Calculated properties

When PbSnS2 (R-3m, No. 166) is calculated with r2SCAN, the magnetic moment is 0.00 μB per atom. We ran a model fitted to full electron-phonon transport (PBEsol, on bands fitted to HSE06's) on In3AlO6 (R-3, No. 148) (carriers: electrons) and found that its best power factor with electrons, as a mean over directions, by a model fitted to full matrix elements is 5.4 μW/(cm K²). When V2CH (P-3m1, No. 164) is calculated with r2SCAN, the phonon-limited resistivity at 300 K is 12.1 μΩ cm. We ran r²SCAN+DMFT at 600 K with no U on the anions, paramagnetic, from the conductivity under 0.5 eV on TaNb3N4 (P-6m2, No. 187) (double counting: following, kelvin: 600, wavelength: 365) and found that its plasma energy of the conductivity under 0.5 eV by DMFT is 1.57 eV.